First-principles data

zirconium ruthenium phosphide (ZrRuP) (Pnma), (010) surface, slab thickness = 3.9 Å | GGA-PBE | density of states within about 0.2 eV of the Fermi level 0.812 states/eV per atom
MoNbSe3Te (P3m1), substitutional As impurity at the Se site (As_Se) (site 1 of 3), substituted fraction x = 1/12 | rev-vdW-DF2 (remark: doubtful: the cells may differ in a second way, such as a distortion that only some of them made, so their differences needn't come from the stated change) | substitution energy 1.2 eV
AsGaInN(11-20) slab (R3m), slab thickness = 5.6 Å | GGA-PBE (remark: doubtful: it includes the strain energy of another functional's geometry) | surface energy 0.6 J/m²
AsIn2Sb (Cm) | GGA-PBEsol | density of states within about 0.2 eV of the Fermi level 0.415 states/eV per atom
Ti-Ag compound Ti2Ag (I4/mmm), (001) surface, slab thickness = 5.9 Å | GGA-PBE | surface energy 2.9 J/m²
calcium gallium nitride (CaGaN) (P4/nmm), (100) surface, slab thickness = 3.5 Å | GGA-PBEsol | mean distance to the nearest neighbour 1.947 Å | distance between the film's outermost nuclei 1.868 Å | shortest distance between two atoms 1.809 Å
sodium tin antimonide (NaSnSb) (P63mc), substitutional Se impurity at the Sb site (Se_Sb), substituted fraction x = 1/8 | GGA-PBEsol (remark: doubtful) | substitution energy -0.6 eV
calcium nickel silicide (CaNi2Si) (P63/mmc), (10-10) surface, slab thickness = 3.4 Å | LDA | work function 4.0 eV
Ge2SSe (P21/m), 2D slab, N = 4 layers | LDA | electron affinity 3.9 eV
AlAs3I3Li3Sc2(10-10) slab (P31m), slab thickness = 6.0 Å | PET-OMat-S (machine-learned potential) | surface energy 0.5 J/m²
titanium molybdenum platinum sulfide (TiMo2PtS8) (P3m1), neutral S-on-Mo antisite (S_Mo) (site 1 of 2), pure-element reservoirs, 36-atom supercell | PBE+D3(BJ) | formation energy 5.8 eV
Ir-Cu-Al compound IrCu6Al (P4/mmm), substitutional Ni impurity at the Ir site (Ni_Ir), substituted fraction x = 1/4 | LDA (remark: doubtful: it includes the strain energy of another functional's geometry) | substitution energy -0.1 eV